Relaxed structures from a DFT study of these cases:
- an N vacancy with added F near the interface of h-BN on monolayer WSe2
- an N vacancy near the interface of h-BN on monolayer WSe2

They can include metastable forms and reference structures, such as a clean host or a free molecule. Learned potentials proposed many of the starting structures, and made any amorphous part.

A periodic cell (B84FN83Se32W16, charge -2), relaxed in r2SCAN+rVV10:
216
Lattice="13.1978 0 0 0 11.4296 0 0 0 16.7688" pbc="T T T"
Se 0.274 4.519 1.358
Se 5.172 1.661 1.545
Se 6.831 4.536 1.537
Se 3.53 10.246 1.538
Se 10.131 10.216 1.538
Se 1.87 1.688 1.565
Se 8.463 1.655 1.56
Se 11.745 1.712 1.603
Se 3.52 4.514 1.571
Se 10.149 4.489 1.593
Se 1.829 7.373 1.595
Se 5.173 7.382 1.56
Se 8.488 7.364 1.571
Se 11.799 7.378 1.589
Se 6.831 10.223 1.566
Se 0.224 10.26 1.55
W 0.225 0.716 3.218
W 3.541 0.709 3.216
W 6.814 0.709 3.22
W 10.068 0.655 3.223
W 8.423 3.544 3.223
W 1.767 3.636 3.215
W 5.211 3.56 3.214
W 11.977 3.709 3.22
W 0.205 6.223 3.222
W 3.528 6.431 3.217
W 6.826 6.423 3.225
W 10.131 6.418 3.232
W 1.879 9.344 3.22
W 5.165 9.287 3.22
W 8.499 9.276 3.228
W 11.787 9.33 3.23
Se 11.75 1.712 4.834
Se 1.833 7.373 4.843
Se 1.873 1.69 4.865
Se 5.168 1.664 4.886
Se 8.459 1.652 4.883
Se 3.52 4.512 4.857
Se 6.823 4.531 4.899
Se 10.15 4.482 4.857
Se 5.167 7.383 4.881
Se 8.485 7.366 4.893
Se 11.804 7.375 4.876
Se 3.53 10.25 4.897
Se 6.825 10.227 4.88
Se 10.131 10.22 4.918
Se 0.232 10.266 4.894
Se 0.281 4.516 5.078
B 10.218 4.104 7.998
B 8.232 4.779 8.013
N 9.913 2.704 8.118
N 7.606 3.493 8.142
N 7.256 5.916 8.148
B 10.878 1.64 8.225
B 8.516 2.389 8.177
B 6.188 3.242 8.24
B 12.695 3.306 8.239
N 5.26 4.336 8.241
N 11.694 4.395 8.154
B 5.794 5.675 8.217
B 2.406 0.004 8.324
N 3.822 0.263 8.333
N 10.417 0.277 8.286
B 0.042 0.839 8.317
B 6.637 0.787 8.331
N 1.457 1.098 8.342
N 8.049 1.051 8.308
B 4.284 1.627 8.324
N 5.704 1.887 8.335
N 12.282 1.927 8.283
B 1.907 2.466 8.319
N 3.338 2.723 8.314
N 0.942 3.554 8.315
B 3.829 4.078 8.283
B 1.45 4.9 8.298
N 2.879 5.162 8.314
B 12.267 5.722 8.294
N 0.499 5.984 8.306
B 3.382 6.51 8.314
N 4.818 6.762 8.298
B 1.002 7.341 8.309
B 7.642 7.308 8.281
N 2.427 7.601 8.339
B 5.262 8.132 8.289
B 11.86 8.192 8.324
N 0.073 8.447 8.291
N 6.679 8.394 8.286
B 2.89 8.965 8.317
B 9.498 8.995 8.318
N 4.309 9.224 8.317
N 10.909 9.272 8.335
B 0.534 9.81 8.302
B 7.13 9.767 8.304
N 1.949 10.067 8.318
N 8.54 10.059 8.288
B 4.763 10.592 8.325
B 11.372 10.63 8.309
N 6.177 10.854 8.347
N 12.784 10.902 8.327
B 9.007 11.414 8.287
N 11.383 6.844 8.437
N 9.034 7.642 8.422
B 10.015 6.681 8.773
F 9.692 5.752 9.708
N 2.454 0.098 11.573
N 9.053 0.098 11.638
B 3.869 0.37 11.576
B 10.467 0.373 11.642
N 0.096 0.916 11.595
N 6.698 0.915 11.608
B 1.51 1.188 11.579
B 8.112 1.189 11.64
N 4.34 1.732 11.576
B 5.756 2.005 11.603
B 12.351 2.006 11.636
N 1.981 2.549 11.576
B 3.396 2.821 11.576
N 6.228 3.366 11.642
B 1.036 3.638 11.611
N 3.869 4.181 11.584
B 5.284 4.453 11.629
N 1.508 4.998 11.609
B 2.924 5.269 11.591
N 3.398 6.629 11.592
B 4.814 6.9 11.622
N 1.038 7.446 11.635
B 2.453 7.717 11.599
N 5.286 8.261 11.622
N 2.926 9.078 11.585
B 4.342 9.349 11.594
N 0.567 9.895 11.608
N 7.17 9.893 11.65
B 1.982 10.166 11.586
N 4.812 10.711 11.588
N 11.409 10.713 11.646
B 6.227 10.983 11.609
B 12.823 10.985 11.615
N 10.937 1.735 11.656
N 8.582 2.55 11.699
B 9.996 2.826 11.743
N 12.82 3.367 11.658
B 7.641 3.641 11.739
N 5.758 5.813 11.664
B 0.563 6.086 11.668
B 0.095 8.534 11.662
B 6.701 8.531 11.681
B 10.939 9.353 11.727
B 8.584 10.166 11.678
B 11.877 4.453 11.776
N 12.349 5.815 11.776
B 7.171 6.083 11.783
N 7.643 7.445 11.788
N 11.88 8.263 11.754
N 9.525 9.079 11.762
N 10.467 4.18 11.872
N 8.109 4.996 11.875
B 11.406 6.904 11.877
B 9.058 7.718 11.884
B 9.526 5.274 11.951
N 10 6.641 12.046
N 1.526 1.186 14.83
B 1.997 2.548 14.848
N 1.056 3.636 14.845
B 2.469 0.099 14.862
B 9.068 0.099 14.933
N 3.883 0.371 14.864
N 10.482 0.371 14.933
B 0.112 0.916 14.865
B 6.712 0.915 14.884
N 8.125 1.186 14.896
B 4.355 1.732 14.868
B 10.955 1.732 14.936
N 5.77 2.005 14.864
N 12.368 2.004 14.876
B 8.598 2.547 14.949
N 3.412 2.82 14.859
B 6.241 3.364 14.916
B 12.84 3.364 14.895
B 3.883 4.181 14.881
N 5.298 4.453 14.907
N 11.896 4.452 14.941
B 1.526 4.997 14.875
N 2.94 5.27 14.856
B 5.769 5.814 14.932
B 12.368 5.813 14.945
N 0.585 6.086 14.9
B 3.412 6.63 14.868
N 4.826 6.901 14.879
B 1.057 7.446 14.905
N 2.471 7.719 14.86
B 5.298 8.262 14.909
N 0.114 8.535 14.923
N 6.711 8.535 14.946
B 2.941 9.079 14.877
N 4.356 9.351 14.878
N 10.955 9.35 14.948
B 0.583 9.896 14.901
B 7.182 9.896 14.936
N 1.998 10.168 14.874
N 8.596 10.168 14.946
B 4.826 10.712 14.883
B 11.426 10.712 14.929
N 6.239 10.985 14.883
N 12.838 10.985 14.882
N 10.011 2.819 14.966
N 7.655 3.635 14.955
B 10.482 4.181 14.983
B 8.126 4.997 14.992
N 9.538 5.27 14.995
N 7.182 6.086 14.982
B 10.012 6.63 14.984
N 11.426 6.901 14.959
B 7.655 7.447 14.982
N 9.069 7.72 14.978
B 11.897 8.261 14.955
B 9.541 9.079 14.969

A periodic cell (B84FN83Se32W16), relaxed in r2SCAN+rVV10:
216
Lattice="13.1978 0 0 0 11.4296 0 0 0 16.7688" pbc="T T T"
Se 0.587 0.935 1.546
Se 7.171 0.933 1.545
Se 10.476 0.943 1.546
Se 2.243 3.808 1.55
Se 5.518 3.805 1.549
Se 8.827 3.801 1.539
Se 12.133 3.798 1.542
Se 10.477 6.663 1.539
Se 8.816 9.519 1.543
Se 12.146 9.523 1.543
Se 3.877 0.942 1.56
Se 0.585 6.663 1.555
Se 3.879 6.661 1.566
Se 7.17 6.662 1.556
Se 2.237 9.51 1.562
Se 5.528 9.512 1.563
W 0.595 2.842 3.201
W 3.881 2.849 3.221
W 7.169 2.842 3.198
W 10.477 2.847 3.204
W 2.23 5.707 3.225
W 5.529 5.704 3.226
W 8.828 5.708 3.208
W 12.129 5.71 3.207
W 0.583 8.564 3.222
W 3.883 8.562 3.233
W 7.181 8.563 3.223
W 10.482 8.582 3.192
W 2.23 11.417 3.223
W 5.529 11.419 3.223
W 8.827 11.421 3.212
W 12.131 11.424 3.212
Se 8.805 3.785 4.848
Se 12.149 3.786 4.846
Se 10.478 6.701 4.843
Se 0.578 0.946 4.881
Se 3.878 0.945 4.888
Se 7.18 0.947 4.879
Se 10.476 0.949 4.877
Se 2.229 3.797 4.886
Se 5.533 3.793 4.884
Se 0.57 6.657 4.887
Se 3.879 6.654 4.895
Se 7.185 6.655 4.89
Se 2.227 9.514 4.894
Se 5.537 9.516 4.894
Se 8.836 9.518 4.878
Se 12.125 9.521 4.878
F 10.427 4.852 6.868
B 10.986 4.187 7.906
N 10.414 2.947 8.299
N 12.289 4.568 8.33
B 2.84 0.256 8.394
B 9.434 0.277 8.437
N 4.259 0.556 8.399
B 0.49 1.047 8.407
B 7.093 1.118 8.409
N 1.903 1.34 8.398
N 8.508 1.39 8.423
B 4.753 1.923 8.395
B 11.342 1.856 8.416
N 12.754 2.133 8.411
N 6.177 2.225 8.408
B 2.383 2.702 8.414
B 8.998 2.754 8.403
N 3.797 2.995 8.391
B 0.035 3.491 8.425
B 4.264 4.357 8.407
N 5.686 4.646 8.443
B 1.885 5.152 8.431
N 3.303 5.435 8.401
B 12.692 5.939 8.427
N 0.917 6.228 8.448
B 3.765 6.8 8.39
N 5.181 7.085 8.398
B 1.391 7.588 8.419
N 2.81 7.878 8.388
B 5.638 8.451 8.391
N 0.424 8.652 8.414
N 7.047 8.741 8.404
B 3.287 9.242 8.386
N 4.7 9.535 8.384
B 0.923 10.021 8.402
B 7.536 10.095 8.404
N 2.344 10.321 8.393
N 8.951 10.348 8.433
B 5.19 10.896 8.389
N -0.001 11.118 8.413
N 6.605 11.186 8.389
N 10.853 0.509 8.469
B 6.677 3.599 8.455
N 1.438 3.784 8.457
N 8.126 3.916 8.506
B 6.135 6.006 8.455
N 7.546 6.298 8.538
N 11.666 6.968 8.514
B 7.974 7.665 8.493
N 9.389 7.889 8.529
B 12.189 8.352 8.467
B 9.882 9.243 8.474
N 11.294 9.481 8.471
B 11.784 10.841 8.451
B 8.605 5.332 8.607
B 10.193 6.701 8.605
N 13.179 3.546 11.649
N 2.809 0.28 11.65
N 9.408 0.281 11.667
B 4.223 0.553 11.652
B 10.822 0.553 11.664
N 0.453 1.097 11.653
N 7.051 1.097 11.66
B 1.867 1.369 11.653
B 8.466 1.37 11.663
N 4.695 1.913 11.655
N 11.293 1.914 11.652
B 6.109 2.186 11.661
B 12.707 2.185 11.651
N 2.338 2.729 11.654
N 8.937 2.73 11.663
B 3.752 3.002 11.658
B 10.351 3.003 11.657
N 6.58 3.546 11.67
B 1.395 3.818 11.655
B 7.994 3.818 11.674
N 4.223 4.362 11.663
N 10.822 4.363 11.662
B 5.637 4.635 11.672
B 12.235 4.635 11.657
N 1.867 5.179 11.659
N 8.465 5.179 11.688
B 3.28 5.451 11.662
B 9.88 5.451 11.679
N 6.108 5.996 11.68
N 12.707 5.995 11.665
B 0.923 6.267 11.663
B 7.522 6.268 11.69
N 3.752 6.812 11.662
N 10.351 6.812 11.692
B 5.166 7.084 11.67
B 11.765 7.084 11.679
N 1.395 7.628 11.662
N 7.994 7.629 11.691
B 2.809 7.9 11.659
B 9.408 7.901 11.694
N 5.637 8.445 11.666
N 12.236 8.444 11.678
B 0.453 8.716 11.667
B 7.051 8.717 11.677
N 3.28 9.261 11.654
N 9.879 9.261 11.687
B 4.694 9.533 11.657
B 11.293 9.533 11.681
N 0.924 10.077 11.66
N 7.523 10.078 11.67
B 2.338 10.349 11.654
B 8.937 10.35 11.677
N 5.166 10.894 11.653
N 11.765 10.893 11.669
B 6.58 11.166 11.661
B 13.179 11.166 11.661
B 2.803 0.281 14.894
B 9.402 0.281 14.896
N 4.217 0.553 14.882
N 10.816 0.553 14.881
B 0.445 1.097 14.91
B 7.044 1.097 14.915
N 1.86 1.37 14.906
N 8.459 1.37 14.911
B 4.688 1.913 14.907
B 11.286 1.913 14.905
N 6.101 2.186 14.915
N 12.7 2.186 14.909
B 2.33 2.731 14.908
B 8.929 2.731 14.911
N 3.745 3.002 14.921
N 10.344 3.002 14.92
B 6.572 3.547 14.903
B 13.171 3.547 14.898
N 1.387 3.819 14.893
N 7.986 3.819 14.897
B 4.216 4.363 14.914
B 10.815 4.363 14.912
N 5.63 4.636 14.899
N 12.229 4.636 14.893
B 1.859 5.179 14.896
B 8.458 5.179 14.9
N 3.273 5.451 14.914
N 9.872 5.451 14.915
B 6.102 5.996 14.902
B 12.701 5.996 14.896
N 0.917 6.268 14.884
N 7.516 6.268 14.893
B 3.745 6.812 14.918
B 10.344 6.812 14.92
N 5.159 7.085 14.918
N 11.758 7.085 14.915
B 1.388 7.628 14.911
B 7.987 7.628 14.918
N 2.802 7.901 14.918
N 9.401 7.901 14.924
B 5.63 8.445 14.918
B 12.229 8.445 14.916
N 0.446 8.717 14.925
N 7.044 8.717 14.931
B 3.273 9.262 14.905
B 9.872 9.262 14.908
N 4.686 9.534 14.899
N 11.285 9.534 14.9
B 0.917 10.078 14.913
B 7.516 10.078 14.917
N 2.331 10.351 14.897
N 8.929 10.351 14.9
B 5.158 10.894 14.897
B 11.757 10.894 14.895
N 6.572 11.166 14.913
N 13.171 11.166 14.909

A periodic cell (B84FN83Se32W16), relaxed in r2SCAN+rVV10:
216
Lattice="13.1978 0 0 0 11.4296 0 0 0 16.7688" pbc="T T T"
Se 1.933 1.597 1.557
Se 5.232 1.59 1.557
Se 8.535 1.598 1.564
Se 11.829 1.59 1.563
Se 0.283 4.456 1.561
Se 3.586 4.454 1.556
Se 6.884 4.458 1.562
Se 10.187 4.455 1.57
Se 1.931 7.307 1.563
Se 5.237 7.314 1.563
Se 8.533 7.308 1.573
Se 11.833 7.315 1.574
Se 0.284 10.164 1.565
Se 3.582 10.167 1.559
Se 6.888 10.166 1.565
Se 10.183 10.167 1.57
W 0.287 0.642 3.225
W 3.583 0.642 3.222
W 6.884 0.643 3.226
W 10.182 0.642 3.23
W 1.936 3.502 3.221
W 5.233 3.497 3.22
W 8.533 3.502 3.227
W 11.837 3.497 3.226
W 0.284 6.358 3.231
W 3.586 6.357 3.224
W 6.883 6.36 3.231
W 10.185 6.36 3.236
W 1.936 9.213 3.227
W 5.234 9.219 3.227
W 8.534 9.214 3.235
W 11.835 9.218 3.237
Se 1.936 1.599 4.887
Se 5.229 1.593 4.887
Se 8.53 1.598 4.89
Se 11.833 1.591 4.89
Se 10.187 4.449 4.886
Se 0.288 4.452 4.89
Se 3.587 4.45 4.885
Se 6.877 4.453 4.884
Se 1.935 7.307 4.891
Se 5.232 7.315 4.891
Se 8.53 7.309 4.902
Se 11.835 7.311 4.902
Se 0.292 10.169 4.894
Se 3.583 10.171 4.891
Se 6.883 10.169 4.894
Se 10.181 10.171 4.899
B 10.222 4.108 8.008
B 8.229 4.787 8.023
N 9.915 2.712 8.132
N 11.698 4.401 8.13
N 7.258 5.923 8.145
B 10.879 1.646 8.242
B 8.517 2.396 8.196
B 6.189 3.248 8.248
B 12.698 3.311 8.222
N 7.607 3.5 8.15
N 5.261 4.343 8.236
B 5.795 5.682 8.222
B 2.408 0.01 8.327
N 3.824 0.269 8.327
N 10.419 0.283 8.294
B 0.044 0.845 8.32
B 6.639 0.793 8.34
N 1.459 1.105 8.332
N 8.052 1.058 8.316
B 4.286 1.634 8.325
N 5.706 1.894 8.335
N 12.284 1.934 8.278
B 1.91 2.472 8.304
N 3.34 2.729 8.3
N 0.944 3.561 8.269
B 3.831 4.084 8.278
B 1.452 4.908 8.269
N 2.881 5.169 8.29
B 12.269 5.729 8.277
N 0.502 5.991 8.265
B 3.385 6.517 8.312
N 4.82 6.769 8.297
B 1.004 7.348 8.301
B 7.645 7.315 8.295
N 2.429 7.608 8.333
B 5.264 8.139 8.301
B 11.862 8.199 8.334
N 6.682 8.4 8.293
N 0.075 8.454 8.288
B 2.892 8.972 8.325
B 9.499 9.001 8.338
N 4.311 9.231 8.321
N 10.911 9.278 8.344
B 0.537 9.817 8.31
B 7.132 9.774 8.319
N 1.951 10.074 8.318
N 8.543 10.065 8.298
B 4.766 10.598 8.333
B 11.374 10.636 8.321
N 6.179 10.861 8.348
N 12.786 10.909 8.326
B 9.009 11.42 8.303
N 11.386 6.849 8.433
N 9.037 7.646 8.437
B 10.02 6.685 8.785
F 9.705 5.744 9.707
N 2.438 0.108 11.579
B 3.853 0.38 11.582
N 0.079 0.926 11.605
N 6.682 0.925 11.617
B 1.494 1.198 11.588
N 4.324 1.742 11.582
B 5.74 2.015 11.611
N 1.965 2.559 11.584
B 3.38 2.831 11.583
B 1.02 3.648 11.624
N 3.853 4.191 11.591
B 5.268 4.463 11.637
N 1.492 5.008 11.621
B 2.908 5.279 11.6
N 3.382 6.639 11.6
B 4.798 6.91 11.63
N 1.022 7.455 11.647
B 2.437 7.727 11.607
N 5.27 8.271 11.629
N 2.91 9.088 11.592
B 4.326 9.359 11.6
N 0.551 9.904 11.618
B 1.966 10.176 11.593
N 4.796 10.721 11.594
B 6.211 10.993 11.617
B 12.807 10.994 11.626
N 9.037 0.108 11.651
B 10.451 0.383 11.656
B 8.096 1.199 11.652
N 10.921 1.745 11.672
B 12.334 2.016 11.651
N 8.566 2.56 11.713
N 6.212 3.376 11.651
N 12.804 3.377 11.675
N 5.742 5.823 11.672
B 0.547 6.096 11.683
B 0.079 8.544 11.674
B 6.685 8.541 11.69
B 10.922 9.363 11.739
N 7.154 9.903 11.659
B 8.567 10.176 11.689
N 11.393 10.722 11.658
B 9.98 2.835 11.762
B 7.625 3.651 11.751
B 11.861 4.463 11.797
N 12.333 5.825 11.797
B 7.155 6.093 11.793
N 7.626 7.455 11.799
N 11.864 8.273 11.768
N 9.509 9.089 11.774
N 10.451 4.189 11.896
N 8.093 5.006 11.887
B 11.39 6.914 11.893
B 9.041 7.728 11.894
B 9.509 5.283 11.967
N 9.983 6.651 12.059
B 2.444 0.113 14.873
B 9.043 0.113 14.944
N 3.859 0.386 14.882
B 0.088 0.93 14.884
B 6.687 0.93 14.895
N 1.501 1.201 14.857
N 8.101 1.201 14.914
B 4.331 1.746 14.88
N 5.745 2.019 14.88
N 12.344 2.019 14.908
B 1.974 2.562 14.879
N 3.388 2.834 14.884
B 6.216 3.378 14.924
B 12.815 3.379 14.936
N 1.032 3.65 14.909
B 3.859 4.195 14.898
N 5.273 4.467 14.925
B 1.503 5.011 14.92
N 2.916 5.284 14.892
B 5.744 5.828 14.941
B 3.388 6.645 14.884
N 4.802 6.916 14.893
B 1.032 7.461 14.928
N 2.446 7.734 14.88
B 5.273 8.276 14.911
N 0.089 8.549 14.944
B 2.917 9.093 14.883
N 4.331 9.365 14.887
B 0.559 9.91 14.911
B 7.158 9.91 14.941
N 1.974 10.182 14.888
B 4.802 10.726 14.89
B 11.401 10.726 14.942
N 6.215 10.999 14.9
N 12.814 10.999 14.906
N 10.458 0.385 14.954
B 10.93 1.746 14.95
B 8.572 2.561 14.958
N 9.986 2.833 14.989
N 7.63 3.649 14.97
B 10.458 4.195 15.006
N 11.873 4.466 14.995
B 8.1 5.011 15.003
N 9.514 5.284 15.024
B 12.344 5.828 14.985
N 0.56 6.1 14.958
N 7.157 6.101 15
B 9.986 6.645 15
N 11.401 6.915 14.989
B 7.63 7.462 14.988
N 9.044 7.735 14.995
B 11.873 8.276 14.967
N 6.686 8.549 14.956
B 9.515 9.094 14.976
N 10.931 9.365 14.966
N 8.572 10.182 14.961

A periodic cell (B84FN83Se32W16, charge +2), relaxed in r2SCAN+rVV10:
216
Lattice="13.1978 0 0 0 11.4296 0 0 0 16.7688" pbc="T T T"
Se 1.625 1.423 1.574
Se 4.925 1.42 1.573
Se 8.225 1.427 1.58
Se 11.522 1.424 1.579
Se 3.277 4.277 1.573
Se 6.579 4.277 1.578
Se 9.876 4.28 1.586
Se 13.172 4.277 1.578
Se 1.624 7.133 1.572
Se 4.926 7.136 1.573
Se 8.224 7.136 1.578
Se 11.523 7.138 1.578
Se 3.277 9.993 1.57
Se 6.577 9.995 1.573
Se 9.876 9.997 1.575
Se 13.175 9.995 1.573
W 3.276 0.468 3.238
W 6.575 0.47 3.241
W 9.875 0.471 3.244
W 13.176 0.469 3.241
W 1.629 3.326 3.24
W 4.926 3.324 3.241
W 3.276 6.182 3.238
W 6.574 6.184 3.242
W 9.876 6.188 3.246
W 13.175 6.183 3.241
W 1.628 9.04 3.237
W 4.927 9.042 3.237
W 8.226 9.044 3.241
W 11.527 9.045 3.24
W 8.226 3.329 3.25
W 11.527 3.327 3.25
Se 1.628 1.421 4.903
Se 4.921 1.418 4.904
Se 8.223 1.42 4.907
Se 11.525 1.417 4.907
Se 3.277 4.279 4.903
Se 6.571 4.279 4.907
Se 9.876 4.287 4.918
Se 13.181 4.28 4.907
Se 1.627 7.136 4.902
Se 4.921 7.14 4.902
Se 8.219 7.139 4.905
Se 11.529 7.143 4.904
Se 3.277 9.993 4.901
Se 6.573 9.994 4.903
Se 9.877 9.995 4.905
Se 13.18 9.994 4.902
N 11.962 4.468 8.35
N 0.635 6.096 8.347
B 2.521 0.106 8.367
B 9.121 0.112 8.37
N 3.932 0.379 8.353
N 10.534 0.376 8.353
B 0.177 0.918 8.373
B 6.753 0.921 8.379
N 1.58 1.195 8.39
N 8.174 1.198 8.397
B 4.395 1.735 8.355
B 11.027 1.709 8.354
N 5.814 2.009 8.366
N 12.424 2.011 8.36
B 2.055 2.548 8.366
B 8.637 2.531 8.377
N 3.462 2.827 8.355
N 10.055 2.815 8.356
B 6.249 3.358 8.361
B 12.925 3.35 8.351
N 1.114 3.644 8.352
N 7.7 3.632 8.362
B 10.669 4.035 8.35
B 3.918 4.186 8.358
N 5.339 4.463 8.361
B 1.583 5.004 8.35
B 7.965 4.97 8.364
N 2.987 5.281 8.363
F 9.589 5.284 8.383
B 5.771 5.827 8.371
B 12.449 5.83 8.368
N 7.219 6.112 8.357
B 3.45 6.642 8.375
B 10.13 6.839 8.4
N 4.866 6.916 8.391
N 11.491 6.914 8.4
B 1.113 7.463 8.351
B 7.682 7.483 8.358
N 2.517 7.731 8.363
N 9.107 7.743 8.371
B 5.334 8.278 8.365
B 11.971 8.306 8.367
N 0.169 8.549 8.35
N 6.758 8.549 8.352
B 2.99 9.092 8.355
B 9.595 9.131 8.358
N 4.404 9.362 8.353
N 11.007 9.365 8.354
B 0.644 9.913 8.354
B 7.227 9.917 8.357
N 2.05 10.179 8.357
N 8.644 10.187 8.358
B 4.871 10.723 8.354
B 11.488 10.727 8.352
N 6.289 10.997 8.365
N 12.893 10.996 8.361
N 2.514 0.136 11.633
N 9.113 0.135 11.617
B 3.927 0.408 11.64
B 10.527 0.406 11.627
N 0.157 0.952 11.625
N 6.756 0.952 11.622
B 1.573 1.224 11.638
B 8.168 1.221 11.625
N 4.4 1.768 11.63
N 10.998 1.768 11.605
B 5.812 2.039 11.632
B 12.414 2.039 11.623
N 2.043 2.585 11.628
N 8.642 2.584 11.592
B 3.457 2.857 11.637
B 10.056 2.853 11.601
N 6.285 3.401 11.609
N 12.884 3.401 11.605
B 1.103 3.673 11.629
B 7.696 3.67 11.603
N 3.929 4.218 11.625
N 10.527 4.217 11.555
B 5.341 4.489 11.626
B 11.946 4.489 11.601
N 1.572 5.034 11.62
N 8.171 5.034 11.557
B 2.987 5.307 11.634
B 9.585 5.305 11.582
N 12.413 5.85 11.591
N 5.814 5.85 11.608
B 0.633 6.123 11.624
B 7.224 6.124 11.603
N 3.457 6.667 11.626
N 10.056 6.666 11.556
B 4.87 6.941 11.63
B 11.474 6.94 11.603
N 1.101 7.483 11.622
N 7.699 7.483 11.592
B 2.515 7.757 11.636
B 9.111 7.758 11.603
N 5.342 8.3 11.622
N 11.941 8.299 11.607
B 0.16 8.573 11.63
B 6.753 8.574 11.625
N 2.986 9.116 11.631
N 9.584 9.115 11.606
B 4.398 9.389 11.637
B 10.999 9.389 11.624
N 0.629 9.932 11.628
N 7.227 9.932 11.62
B 2.044 10.205 11.639
B 8.64 10.205 11.627
N 4.871 10.749 11.631
N 11.469 10.748 11.621
B 6.283 11.021 11.635
B 12.885 11.021 11.635
N 11.471 6.947 14.847
B 2.515 0.144 14.893
B 9.114 0.144 14.882
N 3.929 0.416 14.906
N 10.528 0.416 14.893
B 0.16 0.961 14.881
B 6.758 0.961 14.88
N 1.573 1.232 14.866
N 8.172 1.232 14.856
B 4.401 1.776 14.902
B 11.001 1.777 14.89
N 5.816 2.049 14.887
N 12.415 2.049 14.882
B 2.044 2.592 14.89
B 8.643 2.592 14.875
N 3.458 2.865 14.899
N 10.057 2.865 14.879
B 6.286 3.41 14.89
B 12.886 3.409 14.889
N 1.102 3.681 14.895
N 7.701 3.682 14.881
B 3.929 4.226 14.897
B 10.528 4.226 14.878
N 5.343 4.498 14.888
N 11.942 4.498 14.877
B 1.573 5.042 14.899
B 8.171 5.042 14.883
N 2.986 5.315 14.89
N 9.585 5.315 14.863
B 5.814 5.859 14.88
B 12.414 5.859 14.876
N 0.63 6.13 14.894
N 7.229 6.131 14.883
B 3.458 6.676 14.882
B 10.058 6.676 14.863
N 4.872 6.947 14.86
B 1.102 7.492 14.898
B 7.7 7.492 14.886
N 2.516 7.764 14.891
N 9.115 7.764 14.871
B 5.343 8.307 14.886
B 11.943 8.307 14.88
N 0.159 8.579 14.895
N 6.758 8.579 14.89
B 2.987 9.124 14.901
B 9.586 9.125 14.887
N 4.402 9.396 14.901
N 11.001 9.396 14.89
B 0.63 9.941 14.899
B 7.229 9.941 14.893
N 2.043 10.213 14.899
N 8.643 10.213 14.887
B 4.872 10.757 14.905
B 11.472 10.757 14.898
N 6.286 11.03 14.89
N 12.885 11.03 14.89
